Relaxed structures from a DFT study of P on Ti's site in TiC (Fm-3m)

They can include metastable forms and reference structures, such as a clean host or a free molecule. Learned potentials proposed many of the starting structures, and made any amorphous part.

A periodic cell (C64PTi63), relaxed in PBEsol:
128
Lattice="0 8.5862 8.5862 8.5862 0 8.5862 8.5862 8.5862 0" pbc="T T T"
C 8.586 8.589 2.049
C 2.141 2.145 2.143
Ti 4.29 2.148 2.146
C 4.291 4.295 2.146
Ti 6.438 4.295 2.146
C 6.442 6.446 2.142
Ti 8.584 6.438 2.15
Ti 10.733 8.588 2.155
Ti 8.584 10.737 2.155
Ti 2.144 2.148 4.293
C 4.291 2.148 4.293
Ti 6.437 2.148 4.293
C 2.144 4.294 4.293
Ti 4.291 4.295 4.293
C 6.437 4.295 4.292
Ti 8.584 4.296 4.291
C 4.291 6.441 4.292
Ti 6.438 6.441 4.292
C 8.584 6.443 4.289
Ti 10.73 6.441 4.292
C 6.439 8.588 4.289
Ti 8.584 8.587 4.28
C 10.729 8.588 4.289
Ti 12.876 8.587 4.293
C 8.584 10.732 4.289
Ti 4.291 2.148 6.439
C 6.44 2.145 6.442
Ti 8.584 2.157 6.43
Ti 2.144 4.295 6.439
C 4.291 4.294 6.439
Ti 6.437 4.294 6.44
C 8.584 4.29 6.442
Ti 10.731 4.294 6.439
C 2.141 6.444 6.442
Ti 4.29 6.441 6.44
C 6.439 6.442 6.441
Ti 8.584 6.442 6.441
C 10.728 6.442 6.441
Ti 12.877 6.441 6.44
C 4.286 8.588 6.442
Ti 6.439 8.587 6.441
C 8.584 8.587 6.431
Ti 10.729 8.587 6.441
C 12.881 8.588 6.441
Ti 15.014 8.588 6.435
C 6.439 10.732 6.441
Ti 8.584 10.732 6.441
C 10.728 10.732 6.441
C 8.584 12.885 6.441
Ti 8.584 15.018 6.435
C 8.586 2.032 8.583
Ti 10.74 2.157 8.585
C 6.44 4.289 8.586
Ti 8.583 4.28 8.586
C 10.728 4.29 8.586
Ti 12.878 4.296 8.586
C 4.286 6.444 8.586
Ti 6.438 6.442 8.586
C 8.584 6.431 8.586
Ti 10.729 6.442 8.586
C 12.881 6.443 8.586
Ti 15.02 6.438 8.585
C 2.029 8.59 8.583
Ti 4.276 8.587 8.586
C 6.428 8.587 8.586
Ti 8.583 8.587 8.587
C 10.739 8.587 8.586
Ti 12.89 8.587 8.587
C 15.125 8.59 8.583
C 4.286 10.731 8.586
Ti 6.439 10.733 8.586
C 8.584 10.742 8.586
Ti 10.729 10.732 8.586
C 12.881 10.732 8.586
Ti 15.015 10.738 8.585
C 6.44 12.885 8.586
Ti 8.584 12.894 8.586
C 10.728 12.885 8.586
Ti 12.876 12.88 8.586
Ti 10.734 15.019 8.586
C 8.586 15.129 8.583
Ti 6.438 4.294 10.732
C 8.584 4.289 10.729
Ti 10.73 4.294 10.732
Ti 4.29 6.441 10.732
C 6.439 6.442 10.731
Ti 8.584 6.442 10.732
C 10.729 6.442 10.731
Ti 12.878 6.442 10.732
C 4.286 8.588 10.729
Ti 6.438 8.587 10.732
C 8.584 8.587 10.742
Ti 10.729 8.587 10.731
C 12.881 8.587 10.73
Ti 15.021 8.588 10.736
C 6.439 10.732 10.731
Ti 8.584 10.733 10.731
C 10.729 10.732 10.731
Ti 12.878 10.734 10.732
C 15.027 10.73 10.729
C 8.584 12.885 10.73
Ti 10.73 12.881 10.732
C 12.877 12.88 10.732
C 10.727 15.031 10.729
Ti 6.438 6.442 12.88
C 8.584 6.444 12.884
Ti 10.73 6.441 12.879
C 6.441 8.587 12.884
Ti 8.584 8.587 12.894
C 10.728 8.587 12.883
Ti 12.879 8.587 12.877
C 8.584 10.731 12.884
Ti 10.731 10.734 12.879
C 12.878 10.734 12.878
Ti 15.024 10.734 12.879
C 10.731 12.881 12.879
Ti 12.877 12.881 12.879
C 15.024 12.88 12.879
Ti 17.17 12.88 12.879
C 12.877 15.027 12.879
Ti 10.74 8.588 15.016
C 10.729 10.732 15.027
Ti 12.877 10.734 15.025
C 12.877 12.881 15.025
Ti 15.024 12.881 15.026
C 15.027 15.031 15.029
C 8.586 8.59 15.142
P 8.608 8.612 17.142
